Computed values

* amorphous SiO2 surface with an OH density of 4.1 nm⁻², reaction OH* + CF3COOH → O2CCF3* + H2O (surface group's replacement), 1.45 nm² slab cell: transition-state theory on RPBE//r2SCAN+rVV10 (remark: not checked against measurements; one patch of a glass that a learned potential made) log₁₀ of the rate of crossing the barrier from the gas, per free site, in s⁻¹, at p = 1 Torr and T = 100 °C -15.2, log₁₀ of the rate of crossing the barrier from the gas, per free site, in s⁻¹, at p = 1 Torr and T = 200 °C -12.2, log₁₀ of the rate of crossing the barrier from the gas, per free site, in s⁻¹, at p = 1 Torr and T = 300 °C -10.2, log₁₀ of the rate of crossing the barrier from the gas, per free site, in s⁻¹, at p = 1 Torr and T = 400 °C -8.8
* H-covered Si(110) with one adatom bound to each topmost Si, etch step (*Si)(*SiH)2SiBr + HF(g) → (*Si)(*SiH)SiBrF + *SiH2 (HF breaking the Si-Si chain bond), periodic slab with a lateral area of 1.25 nm²: transition-state theory on HSE06-D3(BJ)//r2SCAN+rVV10 (remark: r2SCAN+rVV10 missed its lab check on barriers) base-10 logarithm of the reaction rate in s⁻¹ per unoccupied site, starting from the gaseous reactant at 1 Torr and 25 °C -33.1, base-10 logarithm of the reaction rate in s⁻¹ per unoccupied site, starting from the gaseous reactant at 1 Torr and 250 °C -17.6, base-10 logarithm of the reaction rate in s⁻¹ per unoccupied site, starting from the gaseous reactant at 1 Torr and 600 °C -9.3, log₁₀ of the surface reaction rate constant k (s⁻¹) from the adsorbed state at 25 °C -27.3, log₁₀ of the surface reaction rate constant k (s⁻¹) from the adsorbed state at 250 °C -10.6
* Ge(100)-(2×1), with one H on each dimer atom, etch step (*Ge)2(*GeH)GeH + CF2(g) → (*Ge)(*GeH)GeH-CF2-*Ge (CF2 inserting into the Ge-Ge back bond), 1.28 nm² cell: transition-state theory on HSE06-D3(BJ)//r2SCAN+rVV10 with a ωB97M-V cluster correction (remark: r2SCAN+rVV10 missed its lab check on barriers) base-10 logarithm of the reaction rate in s⁻¹ per unoccupied site, starting from the gaseous reactant at 1 Torr and 25 °C -13.2, base-10 logarithm of the reaction rate in s⁻¹ per unoccupied site, starting from the gaseous reactant at 1 Torr and 250 °C -7.1, base-10 logarithm of the reaction rate in s⁻¹ per unoccupied site, starting from the gaseous reactant at 1 Torr and 600 °C -3.7, log₁₀ of the surface reaction rate constant k (s⁻¹) from the adsorbed state at 25 °C -5.2, log₁₀ of the surface reaction rate constant k (s⁻¹) from the adsorbed state at 250 °C 1.8
* β-Si3N4(0001) passivated by 6.0 NH2 and 6.0 NH per nm², etch step (*N)2Si(OH)2 + H2O(g) → (*N)Si(OH)3 + *NH (H2O breaking the Si-N back bond; once the site has reacted with 1 H2O; the site also has a dative bond to *NH2), lateral cell area of 1.50 nm²: transition-state theory on RPBE//r2SCAN+rVV10 (remark: r2SCAN+rVV10 missed its lab check on barriers; a higher saddle may lie on the way; a lower path may exist) log10 of the rate per vacant site in s⁻¹ for barrier crossing from the gas phase, 1 Torr and 25 °C -19.0, log10 of the rate per vacant site in s⁻¹ for barrier crossing from the gas phase, 1 Torr and 250 °C -10.1, log10 of the rate per vacant site in s⁻¹ for barrier crossing from the gas phase, 1 Torr and 600 °C -5.3, log10 k (k in s⁻¹) at 25 °C, starting from the adsorbed state -12.0, log10 k (k in s⁻¹) at 250 °C, starting from the adsorbed state -1.8
* clean Si(001) 2×1 surface terminated by two atomic layers of Ge, reaction Ge2H6(g) → GeH3* + GeH3* (dissociative adsorption; the two halves go to facing atoms of two dimer rows) at whichever two nearby dimer atoms give the lowest path (bare Ge and bare Ge), 2.36 nm² slab cell: transition-state theory on HSE06-D3(BJ)//r2SCAN+rVV10 (remark: r2SCAN+rVV10 missed its lab check on barriers) log₁₀ of the rate of crossing the barrier from the gas, per free site, in s⁻¹, at p = 1 Torr and T = 400 °C 2.0, log₁₀ of the rate of crossing the barrier from the gas, per free site, in s⁻¹, at p = 1 Torr and T = 600 °C 2.0, log₁₀ of the rate of crossing the barrier from the gas, per free site, in s⁻¹, at p = 1 Torr and T = 800 °C 1.9, log₁₀ of the rate of crossing the barrier from the gas, per free site, in s⁻¹, at p = 1 Torr and T = 1000 °C 2.0, log10 k (s⁻¹) for barrier crossing from the adsorbed state, 400 °C 7.3, log10 k (s⁻¹) for barrier crossing from the adsorbed state, 600 °C 8.4
* fluorinated (-111) surface of monoclinic HfO2 with 18.3 F atoms per nm², ligand transfer F* + AlCl(CH3)2 → CH3* + AlFCl(CH3), which hands CH3 to a top Hf atom (originally bonded to 5 F and 3 O; already with 2 CH3 in place of as many F), lateral cell area of 1.31 nm²: transition-state theory on ωB97M-V//r2SCAN+rVV10 (remark: r2SCAN+rVV10 missed its lab check on barriers; a higher saddle may lie on the way; a surface atom is also pulled from its site; the barrier may be largely the molecule's release from another site; the products lie above the transition state; the starting surface has a lower form; the surface is metastable, as it has a lower form) log10 of the rate per vacant site in s⁻¹ for barrier crossing from the gas phase, 1 Torr and 350 °C -2.0, log10 k (k in s⁻¹) at 150 °C, starting from the adsorbed state -6.3, log10 k (k in s⁻¹) at 250 °C, starting from the adsorbed state -2.8, log10 k (k in s⁻¹) at 350 °C, starting from the adsorbed state -0.4
* clean, fully strained Si0.75Ge0.25(001)-2×1, lattice-matched in plane to Si (strain −1.0%), reaction AsH3(g) → AsH2* + H* (dissociative adsorption; AsH2 goes to the Si atom and H to the Ge atom) at the two atoms of one dimer (bare Si and bare Ge), 2.36 nm² slab cell: transition-state theory on r2SCAN+rVV10 (remark: this method missed its lab check on barriers; one random arrangement of the alloy) log₁₀ of the rate of crossing the barrier from the gas, per free site, in s⁻¹, at p = 1 Torr and T = 400 °C 4.2, log₁₀ of the rate of crossing the barrier from the gas, per free site, in s⁻¹, at p = 1 Torr and T = 600 °C 3.8, log₁₀ of the rate of crossing the barrier from the gas, per free site, in s⁻¹, at p = 1 Torr and T = 800 °C 3.6, log₁₀ of the rate of crossing the barrier from the gas, per free site, in s⁻¹, at p = 1 Torr and T = 1000 °C 3.5, log10 k (s⁻¹) for barrier crossing from the adsorbed state, 400 °C 7.7, log10 k (s⁻¹) for barrier crossing from the adsorbed state, 600 °C 8.9
* F/H-terminated AlN(10-10) (one F per surface Al, one H per surface N), etch step *AlF + HCl(g) → *AlF-Cl + H (on 1 N) (HCl splitting its H-Cl bond), periodic slab with a lateral area of 0.93 nm²: transition-state theory on HSE06-D3(BJ)//r2SCAN+rVV10 (remark: not checked against measurements; a higher saddle may lie on the way) base-10 logarithm of the reaction rate in s⁻¹ per unoccupied site, starting from the gaseous reactant at 1 Torr and 25 °C -27.7, base-10 logarithm of the reaction rate in s⁻¹ per unoccupied site, starting from the gaseous reactant at 1 Torr and 250 °C -15.0, base-10 logarithm of the reaction rate in s⁻¹ per unoccupied site, starting from the gaseous reactant at 1 Torr and 600 °C -8.1, log₁₀ of the surface reaction rate constant k (s⁻¹) from the adsorbed state at 25 °C -25.3, log₁₀ of the surface reaction rate constant k (s⁻¹) from the adsorbed state at 250 °C -9.7, log₁₀ of the surface reaction rate constant k (s⁻¹) from the adsorbed state at 600 °C -1.4